Calculated properties

Within r2SCAN, a Ni-on-Zn substitution (Ni_Zn) in Mg2LaZn3 in P6/mmm (substituted fraction x = 1/18) (remark: doubtful) is found to have a substitutional energy of 0.42 eV.
Within HSE06, a Ge-on-Al substitution (Ge_Al) in chalcopyrite CuAlTe2 (substituted fraction x = 1/8) (remark: doubtful: it includes the strain energy of another functional's geometry) is found to have a substitutional energy of 2.00 eV.
An I-on-Te substitution (I_Te) (site 1 of 7) in Bi3Sb3S2Te7 in P1 (substituted fraction x = 1/14) was studied in mBEEF (remark: doubtful: it includes the strain energy of another functional's geometry), where its substitutional energy equals 0.12 eV.
A N-on-O substitution (N_O) (next to 1 Mg, 2 Sn and 1 Zn) in ordered Mg0.5Zn1.5SnO4 in C2/m (substituted fraction x = 1/16) was studied in HSE06 (remark: doubtful: it includes the strain energy of another functional's geometry), where its substitutional energy equals 5.03 eV.
Ga substituting for Zn (site 2 of 3) in Sr2Zn4InAl3 in C222 (1 in 12) was studied in HSE06, where its substitutional energy equals -0.42 eV.
Within r2SCAN+rVV10, a Cd-on-Ga substitution (Cd_Ga) (site 1 of 3) in FeGa in R-3m (substituted fraction x = 1/13) is found to have a substitutional energy of 2.18 eV.
A Cl-on-S substitution (Cl_S) (site 3 of 3) in Hg5ZnS3Se3 in P3m1 (substituted fraction x = 1/9) was studied in mBEEF (remark: doubtful: it includes the strain energy of another functional's geometry), where its substitutional energy equals -0.42 eV.
A Se-on-S substitution (Se_S) (site 2 of 8) in TiMo2VS8 in P3m1 (substituted fraction x = 1/24) was studied in vdW-DF2, where its substitutional energy equals 0.62 eV.
Within r2SCAN, a Si-on-Al substitution (Si_Al) (site 3 of 5) in Ba2Al7Ge in P-4m2 (substituted fraction x = 1/28) is found to have a substitutional energy of -0.05 eV.
Within LDA, a Cl-on-S substitution (Cl_S) (site 4 of 7) in SnGa4S7 in Pc (substituted fraction x = 1/14) (remark: doubtful: it includes the strain energy of another functional's geometry) is found to have a substitutional energy of 1.15 eV.
Within r2SCAN, a substitutional Pb dopant (Pb_Ag) in hcp Ag in P6_3/mmc (substituted fraction x = 1/36) (remark: doubtful: it includes the strain energy of another functional's geometry) is found to have a substitutional energy of 0.17 eV.
A Ge-on-As substitution (Ge_As) in ordered KCaP0.5As0.5 in P4mm (substituted fraction x = 1/4) was studied in WC (remark: doubtful: it includes the strain energy of another functional's geometry), where its substitutional energy equals 2.41 eV.
Within r2SCAN+SOC, a Sn-on-Si substitution (Sn_Si) (5-fold site) in BaPdSi3 in I4mm (substituted fraction x = 1/15) (remark: doubtful: it includes the strain energy of another functional's geometry) is found to have a substitutional energy of -0.11 eV.
Hg substituting for Zn (site 1 of 2) in MgZnO2 in Pmma (1 in 8) was studied in MS2 (remark: doubtful: it includes the strain energy of another functional's geometry), where its substitutional energy equals 3.60 eV.
An Al-on-As substitution (Al_As) in LaPtAs in P6_3/mmc (substituted fraction x = 1/12) was studied in PET-MAD-S 1.6 (machine-learned potential), where its substitutional energy equals 0.80 eV.
W substituting for Ir in Nb3Ir in Pm-3n (1 in 8) was studied in MACE-MPA-0 (machine-learned potential), where its substitutional energy equals 1.76 eV.
Within PET-OMat-S (machine-learned potential), a S-on-Se substitution (S_Se) (site 3 of 3) in Sc6BSe5 in C2/m (substituted fraction x = 1/15) is found to have a substitutional energy of -0.38 eV.
Within BEEF-vdW, a P-on-C substitution (P_C) (next to 3 Mo and 3 Ti) in TiMo3C2N2 in P3m1 (substituted fraction x = 1/8) (remark: doubtful: it includes the strain energy of another functional's geometry) is found to have a substitutional energy of 0.24 eV.
A Sb-on-Te substitution (Sb_Te) in K2HgTe2 in Ibam (substituted fraction x = 1/12) was studied in PBEsol, where its substitutional energy equals 1.62 eV.
A Cd-on-Ti substitution (Cd_Ti) in L12 TiPd3 in Pm-3m (substituted fraction x = 1/8) was studied in PET-OMAD-S (machine-learned potential), where its substitutional energy equals 1.09 eV.
A Si-on-As substitution (Si_As) in BaTiAs2O8 in C2/m (substituted fraction x = 1/8) was studied in MACE-MPA-0 (machine-learned potential), where its substitutional energy equals -3.79 eV.
An Al-on-Sn substitution (Al_Sn) (next to 6 Se) in ordered Sn0.4Ge0.6S0.2Se0.8 in Cm (substituted fraction x = 1/6) was studied in WC (remark: doubtful: it includes the strain energy of another functional's geometry), where its substitutional energy equals 0.11 eV.
Within rev-vdW-DF2, Sn substituting for Ga (10-fold site) in ScIr2Ga4 in R-3m (1 in 16) (remark: doubtful: it includes the strain energy of another functional's geometry) is found to have a substitutional energy of 0.96 eV.
Within r2SCAN, an Au-on-Nb substitution (Au_Nb) (site 2 of 2) in monoclinic NbTe2 in C2/m (substituted fraction x = 1/9) is found to have a substitutional energy of 2.01 eV.
Within HSE06, Sr substituting for Ba (8-fold site) in Ba3SiO5 in I4/mcm (1 in 12) (remark: doubtful: it includes the strain energy of another functional's geometry) is found to have a substitutional energy of -0.12 eV.
A Nb-on-Ge substitution (Nb_Ge) in A15 V3Ge in Pm-3n (substituted fraction x = 1/8) was studied in MACE-MPA-0 (machine-learned potential), where its substitutional energy equals 1.61 eV.
Within HSE06, a Cl-on-Se substitution (Cl_Se) (next to 2 Bi, 1 La and 3 Li) in Li2LaBiSe4 in P2/m (substituted fraction x = 1/16) (remark: doubtful) is found to have a substitutional energy of 0.04 eV.
Ge substituting for Si (5-fold site) in La2Pt4SnSi3 in C222 (1 in 9) was studied in PET-OMat-S (machine-learned potential), where its substitutional energy equals 0.28 eV.
Within rVV10, an Al-on-Nb substitution (Al_Nb) (site 3 of 3) in 4H-NbSe2 (substituted fraction x = 1/12) is found to have a substitutional energy of 2.09 eV.
S substituting for O in Zr4O in Pm-3m (1 in 7) was studied in r2SCAN, where its substitutional energy equals 2.77 eV.
Within optB88-vdW, a Sb-on-Se substitution (Sb_Se) in ordered Mg0.25Zn0.75Se in P-43m (substituted fraction x = 1/16) (remark: doubtful: it includes the strain energy of another functional's geometry) is found to have a substitutional energy of 2.91 eV.
An Ag-on-Cu substitution (Ag_Cu) in SrPt2CuGa in I-4m2 (substituted fraction x = 1/5) was studied in PBEsol, where its substitutional energy equals 0.27 eV.